Within r2SCAN+rVV10, a shorted FeCAP made of (001)-oriented Pca21 Hf0.5Zr0.5O2 and (100)-oriented, oxygen-terminated RuO2 electrodes (8 cation planes thick, ordered alloy, rutile RuO2 strained to fit the film, abrupt single-domain model, polarization counted from cubic fluorite, with 1 O removed for each outermost cation at its top interface, at the bottom electrode) (remark: this method missed its lab check; an electrode reconstructed; sensitive to spin; includes any change in the interface's bonding) is found to have a change in electron Schottky barrier height on polarization reversal (P away from minus toward the electrode) of 1.73 eV and an effective screening length of the electrodes of 0.172 Å. Interstitial Nb in TiC [Fm-3m] was studied in optB86b-vdW on r2SCAN geometries (remark: not checked against measurements; it pushes an atom of Ti off its site), where its Nb defect formation energy (reference: elemental bulk Nb) equals 7.93 eV. Within DFT-r2SCAN, a near-interface V_O–H complex for SiO2 on Si0.75Ge0.25(001) pseudomorphically strained to Si (in the amorphous SiO2, 1.8 Å away from interface 1) (remark: one site in one model; shallow levels aren't counted; its depth differs with its charge) is found to have a stable defect charge at E_F − E_V = 0, with E_V that of Si0.75Ge0.25 of 1 e and a stable charge q at the Si0.75Ge0.25 conduction-band edge Fermi level position of -1 e. Within optB88-vdW//rev-vdW-DF2, the reaction CH3CH(CH3)O* → CH3CH(CH2)O* + H* on Si/Ti-terminated Ti5Si3(0001) (remark: the same calculation in rev-vdW-DF2 missed its lab check; the program warned about an electronic state; further bonds break past the saddle) is found to have an E_TS − E_IS, with the adsorbed reactant as initial state of 1.05 eV. Within r2SCAN molecular dynamics, the recoil ejection of Cu from the surface of initially bare Cu(100), then modified (added Cl: 3.9 per nm²) (kick along the outward normal to the Cu atom, which has 8 Cu-Cu and 1 Cu-Cl bonds to the surface and lies 1.69 Å below the highest atom, 1.01 nm² cell at 0 K, one trajectory after a recoil of 5.417 eV) is found to have a net upward shift of the copper atom 14.24 fs into the trajectory of 0.57 Å, a net upward shift of the copper atom 26.28 fs into the trajectory of 1.01 Å, a net upward shift of the copper atom 42.24 fs into the trajectory of 1.54 Å, a net upward shift of the copper atom 60.02 fs into the trajectory of 2.05 Å, a net upward shift of the copper atom 80.7 fs into the trajectory of 2.55 Å and a net upward shift of the copper atom 105.93 fs into the trajectory of 3.05 Å. Within PBE0-D3(BJ)//ωB97X-D3(BJ), the product complex of the gas-phase silylation NbH3Cp2 + SiH4 → NbH3(SiH3)Cp + CpH (singlet state) (remark: not checked against measurements) is found to have a relative enthalpy at 298 K (vs. separated reactants) of 41.4 kJ/mol. Within PBEsol on HSE06 geometries, a nearest-neighbor La_Hf–P_Si pair in zircon-type hafnium orthosilicate (charge +1, spin 1/2, about C2v symmetry, nucleus: Si with 4 O at 1.61 to 1.62 Å, 1.62 Å from the atom with the most spin) (remark: not a gapped ground state in this method) is found to have a Voronoi atomic spin population ρ of -0.004 electrons. a single Rh adatom at an A step (with a square microfacet) of Ag(111) was studied in transition-state theory on PBEsol with r2SCAN+rVV10's prefactor (remark: the same calculation in r2SCAN+rVV10 missed its lab check on barriers; the adatom is metastable, as it's lower once it enters or rearranges the surface), where its Γ_hop per path on the terrace at 25 °C equals 2.6e+10 s⁻¹ and its Γ_hop per path on the terrace at 100 °C equals 5.8e+10 s⁻¹. Within DFT-HSE06, an O vacancy with added 2 F near the interface of SiO2 on the polar faces of 4H-SiC (depth 0.7 Å in a-SiO2 from interface 2, on C-face 4H-SiC (000-1)) (remark: one site in one model; its depth differs with its charge) is found to have a total spin magnetisation in charge state -2 of 0.00 Bohr magnetons. Within DFT-PBEsol, the band of the rock of CH2 bonded to C and N (mixed with the rock of CH3 bonded to C; one mode per cell) at the reacting site after the step N-H* + Hf(NEtMe)4 → N-Hf(NEtMe)3* + HNEtMe on β-Si3N4(0001) with 6.0 NH2 and 6.0 NH per nm² (1.5 nm² cell) (remark: not checked against measurements; the product may have lower forms) is found to have an IR band intensity per simulation cell (electric field along the surface normal) of 0.1 km/mol. interstitial hydrogen near the interfaces of SiO2 with the two polar faces of Al0.25Ga0.75N (Al0.25Ga0.75N(0001) metal face/a-SiO2 interface 1, 1.0 Å into the SiO2, coordinated to 1 O at q = +1, to 1 Ga at q = -1) was studied in DFT-HSE06 (remark: one site in one model), where its total spin magnetisation in charge state +1 equals 0.00 Bohr magnetons, its H–O bond length, the shortest bond of the H atom, in charge state +1 equals 0.978 Å and its intrinsic atomic orbital charge, H atom, q = +1 equals 0.41 e. A Ga atom (bonded to 4 O; to 5 O without the defect; 2.38 Å from the defect) at an O vacancy (charge 0; the missing O was bonded to 1 In, 1 Ga and 2 Zn; nearest metals Zn at 1.6 Å, Zn at 1.7 Å, In at 2.2 Å, Ga at 2.4 Å and Zn at 2.8 Å) in amorphous In-Ga-Zn oxide (In:Ga:Zn = 1:3:6) was studied in LAK on r2SCAN geometries (remark: such values missed their lab check; a learned potential made the glass), where its ⁷¹Ga QCC (C_Q) equals 33.1 MHz. Within DFT-HSE06, Pb_Se point defect in suspended monolayer 2H-MoSe2 (remark: such sites, shapes and spins missed their lab check) is found to have a net spin polarization N_↑ − N_↓ in the -1 charge state of 1 Bohr magnetons, a d_min(Pb–Mo) in charge state -1 of 2.99 Å, a Q_B(Pb) at q = -1 of 0.37 e, a net spin polarization N_↑ − N_↓ in the -2 charge state of 0.0 Bohr magnetons, a d_min(Pb–Mo) in charge state -2 of 2.93 Å and a Q_B(Pb) at q = -2 of 0.22 e. the gas-phase insertion SnCl4 + SiHCl → Sn(SiHCl2)Cl3 was studied in ωB97X-D3(BJ), where its tin–chlorine distance across the broken bond in the product equals 3.67 Å, its Mayer bond order (MBO) of the cleaved Sn–Cl bond in the product equals 0.03, its product Sn-Si bond length (bond formed by the reaction) equals 2.53 Å, its product Mayer bond order for the newly created Sn–Si bond equals 0.84, its product Si-Cl bond length (bond formed by the reaction) equals 2.03 Å and its product Mayer bond order for the newly created Si–Cl bond equals 1.22. A nearest-neighbor Y_Ge–V_O pair in quartz-type germania (charge 0, spin 1/2, about C1 symmetry, nucleus: O with 2 Ge at 1.77 to 1.78 Å and 1 Y at 2.90 Å, 1.78 Å from the atom with the most spin) was studied in r2SCAN on HSE06 geometries (remark: this charge is never the stable one; in a test radical the isotropic part was over 25% off the all-electron value), where its isotropic ¹⁷O HFCC equals -46.4 MHz and its anisotropic part b of the ¹⁷O hyperfine interaction (A∥ = a_iso + 2b) equals -17.7 MHz. a free-standing (110) slab of tetragonal (P42/nmc) Hf0.5Zr0.5O2 with 6 cation layers (indexed using lattice parameters 3.6, 3.6 and 5.2 Å, Hf planes alternating with Zr planes, 1 O-to-NH exchange(s) per 26 Å² on each of the two surfaces) was studied in HSE06 on r2SCAN+rVV10 geometries (remark: not checked against measurements; the bare film is only metastable; it may have no barrier to the lower form; sensitive to the arrangement of H; only metastable), where its ΔIP vs. bare film (bulk VBM reference, mean of both surfaces) equals -1.17 eV.